formula; case; theory; remark; lowest principal static permittivity; middle principal static permittivity; highest principal static permittivity
rocksalt CaO with 8 Ca replaced by Be in a supercell of 16 formula units; single stress-free SQS, space group P1, pseudocubic axes a ≤ b ≤ c, single-domain response at 0 K and constant strain; DFT-PBEsol; "the same calculation in r2SCAN+rVV10 missed its lab check; the rock-salt cell is probably only metastable; the rock-salt cell is partly reconstructed"; 8.79; 10.6; 12.7
SrTiO3 (perovskite, 8 f.u.) with 1 Bi-for-Sr and 1 Na-for-Sr substitutions; lowest-total-energy arrangement found, relaxed lattice and positions, Pmm2, c ≥ b ≥ a pseudocubic, uniform single domain at 0 K, cell held fixed; DFT (LDA); "the same calculation in r2SCAN+rVV10 missed its lab check; functionals disagree over twofold along one direction; functionals give different space groups; the cell is polar, so this may be a frozen ferroelectric's response; omits the quantum motion that keeps real SrTiO3 non-polar"; 66.1; 300; 560
Be/Sb co-substituted rutile TiO2 (1 Be and 2 Sb per 16 f.u., each replacing one Ti); minimum-energy configuration among those tried, relaxed to σ = 0, SG P1, ideal rutile axes a ≤ b, one domain, 0 K, constant strain; r2SCAN+rVV10 with PBEsol's Born charges and ε∞; "this method missed its lab check; the rutile cell is partly reconstructed; the rutile cell can't hold a distortion that may lower it; the cell is polar, so this may be a frozen ferroelectric's response; undoped rutile TiO2 comes out much too soft"; 72.0; 107; 144